## MgCd2S3 [P63mc], +1% biaxial strain in the (10-10) plane
r²SCAN results
E_strained − E_unstrained: 1.088 meV/atom
mean biaxial stress (tension positive): 0.820 GPa